compound & space group & system & functional & remark & result \\
\hline
LuPb3 & Pm-3m & r2SCAN structure & LAK & - & ρ₀λ figure of merit in the constant-mean-free-path approximation 9.90 ×10⁻¹⁶ Ω m² \\
cubic Ti2ZrH4 & Fd-3m & structure optimized with r2SCAN & hybrid DFT (HSE06) & its Fermi surface is small, so slight doping could change this greatly; this method found a gap on its coarse mesh, which may be false & ρ₀λ figure of merit in the constant-mean-free-path approximation 647 ×10⁻¹⁶ Ω m² \\
cubic Zn7Ru9Sb8 & Fm-3m & structure optimized with r2SCAN & DFT (r2SCAN) & - & ρ₀λ figure of merit in the constant-mean-free-path approximation 38.5 ×10⁻¹⁶ Ω m² \\
BaMo3Se3 & P63/m & r2SCAN structure & hybrid DFT (HSE06) & - & ρλ along the a axis at constant λ 353 ×10⁻¹⁶ Ω m²; c-axis ρ₀λ figure of merit in the constant-mean-free-path approximation 15.0 ×10⁻¹⁶ Ω m²; ρλ product (constant mean free path, from the direction-averaged conductivity) 41.4 ×10⁻¹⁶ Ω m² \\
L12 InMg3 & - & structure optimized with r2SCAN & hybrid DFT (HSE06) & - & ρ₀λ figure of merit in the constant-mean-free-path approximation 9.34 ×10⁻¹⁶ Ω m² \\
Mg2Rh & I4/mmm & r2SCAN structure & DFT (r2SCAN) & - & ρλ along the a axis at constant λ 14.9 ×10⁻¹⁶ Ω m²; c-axis ρ₀λ figure of merit in the constant-mean-free-path approximation 10.7 ×10⁻¹⁶ Ω m²; ρλ product (constant mean free path, from the direction-averaged conductivity) 13.2 ×10⁻¹⁶ Ω m² \\
trigonal Pb2Ag5O6 & P-31m & structure optimized with r2SCAN & LAK & - & ρλ along the a axis at constant λ 41.9 ×10⁻¹⁶ Ω m²; c-axis ρ₀λ figure of merit in the constant-mean-free-path approximation 80.4 ×10⁻¹⁶ Ω m²; ρλ product (constant mean free path, from the direction-averaged conductivity) 49.9 ×10⁻¹⁶ Ω m² \\
hexagonal InAuLu & P-62m & structure optimized with r2SCAN & r2SCAN+SOC & - & ρλ along the a axis at constant λ 75.0 ×10⁻¹⁶ Ω m²; c-axis ρ₀λ figure of merit in the constant-mean-free-path approximation 10.8 ×10⁻¹⁶ Ω m²; ρλ product (constant mean free path, from the direction-averaged conductivity) 25.2 ×10⁻¹⁶ Ω m² \\